DFT results

## hydroxylated m-ZrO2(-111) slab with 4.5 bridge-bonded OH per nm² of surface, surface Zr atom (bonded to 6 O, and to Cl of the adsorbate; 1.6 Å below the adsorbate-free surface's top heavy atom; one of 2 alike) beside intact adsorbed HfCl4, surface concentration Γ = 0.75 nm⁻²
r2SCAN ΔSCF on r2SCAN+rVV10 geometries results
remark: its lab check passed, but had no case like this; a bond of the surface opens; less sure for a transition metal in a compound
Zr 3d5/2 CLS relative to the substrate component: 0.13 eV
Zr 3d5/2 CLS in the initial-state approximation, relative to the substrate peak: 0.10 eV
final-state (screening) contribution to the Zr 3d5/2 binding energy shift from the substrate line: 0.03 eV

## clean (100) surface of TiN, Zr atom (bonded to 4 Cl, and to N of the surface) of intact adsorbed ZrCl4, surface concentration Γ = 0.86 nm⁻²
r2SCAN ΔSCF on r2SCAN+rVV10 geometries results
remark: not checked against measurements; less sure for a transition metal in a compound
ΔBE(Zr 3d5/2) vs. Zr bonded to 4 Cl in gas-phase ZrCl4, after adding the work function Φ of the adsorbate-free surface: -6.17 eV
initial-state Zr 3d5/2 binding energy shift (vs. Zr bound to 4 Cl in gaseous ZrCl4, work function of the adsorbate-free surface added): -2.63 eV
final-state (FS) term of the Zr 3d5/2 CLS (ref. Zr bound to 4 Cl in ZrCl4 gas, adsorbate-free surface WF added): -3.54 eV

## α-cristobalite SiO2(101) with 4.9 Q³ silanols/nm², Zr atom (in C6H20HfN3O3Zr; bonded to 2 O and 3 N) of the adsorbed product of the step Hf-O-H* + Zr(NMe2)4 → Hf-O-Zr(NMe2)3* + HNMe2 (earlier: HfCl4 binds at O-H and loses Cl as HCl, then H2O replaces the grafted group's Cl with OH, releasing HCl (three times)), surface concentration Γ = 0.61 nm⁻²
r2SCAN ΔSCF on r2SCAN+rVV10 geometries results
remark: not checked against measurements; the product may have lower forms; less sure for a transition metal in a compound
core-level Zr 3d5/2 binding-energy shift (relative to Zr bonded to 4 N in gaseous Zr(NMe2)4): 0.70 eV
initial-state part of the Zr 3d5/2 shift (relative to Zr bonded to 4 N in gaseous Zr(NMe2)4): 1.14 eV
final-state (screening) part of the Zr 3d5/2 shift (relative to Zr bonded to 4 N in gaseous Zr(NMe2)4): -0.44 eV

## bare Mo(110), Zr atom (bonded to 3 N and 5 C) of intact adsorbed ZrCp(NMe2)3, coverage 0.89 per nm²
r2SCAN ΔSCF on r2SCAN+rVV10 geometries results
remark: not checked against measurements; less sure for a transition metal in a compound
core-level Zr 3d5/2 binding-energy shift (relative to Zr bonded to 3 N and 5 C in gaseous ZrCp(NMe2)3, after adding the adsorbate-free surface's work function): -0.50 eV
initial-state part of the Zr 3d5/2 shift (relative to Zr bonded to 3 N and 5 C in gaseous ZrCp(NMe2)3, after adding the adsorbate-free surface's work function): 2.23 eV
final-state (screening) part of the Zr 3d5/2 shift (relative to Zr bonded to 3 N and 5 C in gaseous ZrCp(NMe2)3, after adding the adsorbate-free surface's work function): -2.73 eV

## gaseous tetrakis(diethylamido)zirconium (Zr(NEt2)4), Zr atom (bonded to 4 N), isolated molecule
RPBE ΔSCF on r2SCAN+rVV10 geometries results
remark: its lab check passed, but lacked some of these elements; less sure for a transition metal in a compound
ΔEB(Zr 3d5/2) relative to Zr bound to 4 Cl in ZrCl4(g): -4.11 eV

## gaseous tetramethoxozirconium (Zr(OMe)4), Zr atom (bonded to 4 O), gas phase, single molecule
PBEsol ΔSCF on r2SCAN+rVV10 geometries results
remark: its lab check passed, but lacked some of these elements; less sure for a transition metal in a compound
ΔEB(Zr 3d5/2) relative to Zr bound to 4 Cl in ZrCl4(g): -2.37 eV

## amorphous Si3N4 with 4.3 NH2 and 4.3 NH per nm², Zr atom (bonded to 4 Cl, and to 2 N of the surface) of intact adsorbed ZrCl4, coverage 0.86 per nm²
PBEsol ΔSCF on r2SCAN+rVV10 geometries results
remark: not checked against measurements; one small patch, and a learned potential made the glass; the surface is metastable, as it has a lower form; less sure, as electrons probably drifted into a level that the hole pulls down; less sure for a transition metal in a compound
ΔEB(Zr 3d5/2) relative to Zr bound to 4 Cl in ZrCl4(g): -3.15 eV

## (0001)-oriented wurtzite-phase ZnO, surface-hydroxylated to 5.6 bridging OH groups/nm², Zr atom (in Cl3Zr; bonded to 3 Cl, and to 2 O of the surface) of the adsorbed product of the step O-H* + ZrCl4 → O-ZrCl3* + HCl, surface concentration Γ = 0.92 nm⁻²
PBEsol ΔSCF on r2SCAN+rVV10 geometries results
remark: not checked against measurements; the slab has an unscreened polarization field; the product may have lower forms; less sure, as electrons probably drifted into a level that the hole pulls down; less sure for a transition metal in a compound
ΔEB(Zr 3d5/2) relative to Zr bound to 4 Cl in ZrCl4(g): -4.56 eV

## gaseous tetraisopropoxozirconium (Zr(OiPr)4), Zr atom (bonded to 4 O), gas phase, single molecule
HSE06 ΔSCF on r2SCAN+rVV10 geometries results
remark: its lab check passed, but lacked some of these elements; less sure for a transition metal in a compound
ΔEB(Zr 3d5/2) relative to Zr bound to 4 Cl in ZrCl4(g): -2.71 eV

## Si0.5Ge0.5(100)(2×1) surface with one hydrogen atom bonded to each end of every dimer, Zr atom (in C6H18N3Zr; bonded to 3 N, and to Si of the surface) of the adsorbed product of the step Si-H* + Zr(NMe2)4 → Si-Zr(NMe2)3* + HNMe2, surface concentration Γ = 0.82 nm⁻²
r2SCAN ΔSCF on r2SCAN+rVV10 geometries results
remark: not checked against measurements; one random arrangement of the alloy; the product may have lower forms; less sure for a transition metal in a compound
core-level Zr 3d5/2 binding-energy shift (relative to Zr bonded to 4 N in gaseous Zr(NMe2)4): -0.17 eV
initial-state part of the Zr 3d5/2 shift (relative to Zr bonded to 4 N in gaseous Zr(NMe2)4): 1.29 eV
final-state (screening) part of the Zr 3d5/2 shift (relative to Zr bonded to 4 N in gaseous Zr(NMe2)4): -1.46 eV

## bare Al(111) surface, Zr atom (bonded to 4 Cl, and to 4 Al of the surface) of intact adsorbed ZrCl4, surface concentration Γ = 0.91 nm⁻²
RPBE ΔSCF on r2SCAN+rVV10 geometries results
remark: not checked against measurements; less sure for a transition metal in a compound
ΔBE(Zr 3d5/2) vs. Zr bonded to 4 Cl in gas-phase ZrCl4, after adding the work function Φ of the adsorbate-free surface: -4.79 eV

## clean monoclinic HfO2(-111) surface, Zr atom (bonded to 4 Cl, and to 2 O of the surface) of intact adsorbed ZrCl4, surface concentration Γ = 0.76 nm⁻²
HSE06 ΔSCF on r2SCAN+rVV10 geometries results
remark: not checked against measurements; partly dissociated, with a bond stretched by over 18%; less sure for a transition metal in a compound
ΔEB(Zr 3d5/2) relative to Zr bound to 4 Cl in ZrCl4(g): -1.77 eV

## Si(100)-(2×1), with one NH2 and one H on each dimer, and every NH2 on the same side of the row, Zr atom (bonded to 4 Cl, and to 2 N of the surface) of intact adsorbed ZrCl4, coverage 0.85 per nm²
HSE06 ΔSCF on r2SCAN+rVV10 geometries results
remark: not checked against measurements; less sure, as electrons probably drifted into a level that the hole pulls down; less sure for a transition metal in a compound
ΔEB(Zr 3d5/2) relative to Zr bound to 4 Cl in ZrCl4(g): -3.06 eV

## bare Ru(0001) surface, Zr atom (bonded to 4 Cl, and to Ru of the surface) of intact adsorbed ZrCl4, surface concentration Γ = 0.99 nm⁻²
PBEsol ΔSCF on r2SCAN+rVV10 geometries results
remark: not checked against measurements; less sure for a transition metal in a compound
ΔBE(Zr 3d5/2) vs. Zr bonded to 4 Cl in gas-phase ZrCl4, after adding the work function Φ of the adsorbate-free surface: -3.84 eV

## amorphous InGaZnO4 with 6.9 OH per nm², Zr atom (in C8H25N4Zr; bonded to 4 N, and to 2 O of the surface) of reacted Zr(NMe2)4 (turned into C8H25N4Zr (with H from the slab, on Ga and O)), coverage 0.86 per nm²
PBEsol ΔSCF on r2SCAN+rVV10 geometries results
remark: not checked against measurements; one small patch, and a learned potential made the glass; the surface is metastable, as it has a lower form; other products may be lower; less sure for a transition metal in a compound
core-level Zr 3d5/2 binding-energy shift (relative to Zr bonded to 4 N in gaseous Zr(NMe2)4): 0.29 eV